## In0.375Ga0.625As/In0.1875Al0.4375Ga0.375As on In0.375Ga0.625As(001)
HSE06 + SOC results
conduction band offset E_c(In0.1875Al0.4375Ga0.375As) − E_c(In0.375Ga0.625As): 0.516 eV
valence band offset E_v(In0.375Ga0.625As) − E_v(In0.1875Al0.4375Ga0.375As): 0.205 eV
calculated bandgap of In0.375Ga0.625As: 0.743 eV
calculated bandgap of In0.1875Al0.4375Ga0.375As: 1.463 eV

## CdxMg1−xS (x = 0.125)–ZnxMg1−xSe (x = 0.9375) heterointerface, (110) orientation, at the in-plane lattice constant of GaAs
HSE06 + SOC results
conduction band offset E_c(Zn0.9375Mg0.0625Se) − E_c(Cd0.125Mg0.875S): -0.325 eV
valence band offset E_v(Cd0.125Mg0.875S) − E_v(Zn0.9375Mg0.0625Se): -1.358 eV
calculated bandgap of Cd0.125Mg0.875S: 4.055 eV
calculated bandgap of Zn0.9375Mg0.0625Se: 2.373 eV

## InxAl1−xAs (x = 0.9375)–AlAs1−xSbx (x = 0.3125) heterointerface, (001) orientation, at the in-plane lattice constant of InP
HSE06 + SOC results
conduction band offset E_c(AlAs0.6875Sb0.3125) − E_c(In0.9375Al0.0625As): 0.873 eV
valence band offset E_v(In0.9375Al0.0625As) − E_v(AlAs0.6875Sb0.3125): 0.185 eV
calculated bandgap of In0.9375Al0.0625As: 0.465 eV
calculated bandgap of AlAs0.6875Sb0.3125: 1.523 eV

## Si1−xGex (x = 0.6875)–Si1−xGex (x = 0.875) heterointerface, (001) orientation, at the in-plane lattice constant of Si0.15625Ge0.84375
HSE06 + SOC results
conduction band offset E_c(Si0.125Ge0.875) − E_c(Si0.3125Ge0.6875): 0.148 eV
valence band offset E_v(Si0.3125Ge0.6875) − E_v(Si0.125Ge0.875): -0.134 eV
calculated bandgap of Si0.3125Ge0.6875: 0.844 eV
calculated bandgap of Si0.125Ge0.875: 0.858 eV

## Al0.25Ga0.75As0.125P0.875–gallium phosphide heterointerface, (110) orientation, at the in-plane lattice constant of GaP
HSE06 + SOC results
conduction band offset E_c(GaP) − E_c(Al0.25Ga0.75As0.125P0.875): 0.161 eV
valence band offset E_v(Al0.25Ga0.75As0.125P0.875) − E_v(GaP): -0.021 eV
calculated bandgap of Al0.25Ga0.75As0.125P0.875: 2.078 eV
calculated bandgap of GaP: 2.218 eV

## InxAl1−xP (x = 0.5625)–In0.125Al0.5Ga0.375As heterointerface, (001) orientation, at the in-plane lattice constant of AlAs0.6875P0.3125
HSE06 + SOC results
conduction band offset E_c(In0.125Al0.5Ga0.375As) − E_c(In0.5625Al0.4375P): 0.115 eV
valence band offset E_v(In0.5625Al0.4375P) − E_v(In0.125Al0.5Ga0.375As): -0.481 eV
calculated bandgap of In0.5625Al0.4375P: 2.155 eV
calculated bandgap of In0.125Al0.5Ga0.375As: 1.789 eV

## Al0.5Ga0.5As0.125Sb0.875/InAs on AlSb(110)
HSE06 + SOC results
conduction band offset E_c(InAs) − E_c(Al0.5Ga0.5As0.125Sb0.875): -1.177 eV
valence band offset E_v(Al0.5Ga0.5As0.125Sb0.875) − E_v(InAs): 0.354 eV
calculated bandgap of Al0.5Ga0.5As0.125Sb0.875: 0.959 eV
calculated bandgap of InAs: 0.135 eV

## In0.6875Al0.0625Ga0.25As0.625P0.375–indium phosphide heterointerface, (001) orientation, at the in-plane lattice constant of InP
HSE06 + SOC results
conduction band offset E_c(InP) − E_c(In0.6875Al0.0625Ga0.25As0.625P0.375): 0.161 eV
valence band offset E_v(In0.6875Al0.0625Ga0.25As0.625P0.375) − E_v(InP): 0.274 eV
calculated bandgap of In0.6875Al0.0625Ga0.25As0.625P0.375: 0.949 eV
calculated bandgap of InP: 1.384 eV

## In0.9375Ga0.0625As0.125P0.5Sb0.375–AlxGa1−xSb (x = 0.375) heterointerface, (001) orientation, at the in-plane lattice constant of InAs
HSE06 + SOC results
conduction band offset E_c(Al0.375Ga0.625Sb) − E_c(In0.9375Ga0.0625As0.125P0.5Sb0.375): 0.813 eV
valence band offset E_v(In0.9375Ga0.0625As0.125P0.5Sb0.375) − E_v(Al0.375Ga0.625Sb): -0.280 eV
calculated bandgap of In0.9375Ga0.0625As0.125P0.5Sb0.375: 0.531 eV
calculated bandgap of Al0.375Ga0.625Sb: 1.064 eV

## gallium antimonide–Cd0.0625Mg0.9375S0.5Te0.5 heterointerface, (110) orientation, at the in-plane lattice constant of GaSb
HSE06 + SOC results
remark: this method failed a lab check: barrier for electrons
conduction band offset E_c(Cd0.0625Mg0.9375S0.5Te0.5) − E_c(GaSb): 0.377 eV

## Al0.875Ga0.125As0.8125P0.1875–AlxGa1−xAs (x = 0.875) heterointerface, (001) orientation, at the in-plane lattice constant of GaAs
HSE06 + SOC results
conduction band offset E_c(Al0.875Ga0.125As) − E_c(Al0.875Ga0.125As0.8125P0.1875): 0.088 eV
valence band offset E_v(Al0.875Ga0.125As0.8125P0.1875) − E_v(Al0.875Ga0.125As): -0.072 eV
calculated bandgap of Al0.875Ga0.125As0.8125P0.1875: 1.949 eV
calculated bandgap of Al0.875Ga0.125As: 1.965 eV

## In0.125Al0.875P/AlAs0.3125P0.6875 on GaP(001)
HSE06 + SOC results
conduction band offset E_c(AlAs0.3125P0.6875) − E_c(In0.125Al0.875P): -0.027 eV
valence band offset E_v(In0.125Al0.875P) − E_v(AlAs0.3125P0.6875): -0.124 eV
calculated bandgap of In0.125Al0.875P: 2.093 eV
calculated bandgap of AlAs0.3125P0.6875: 1.942 eV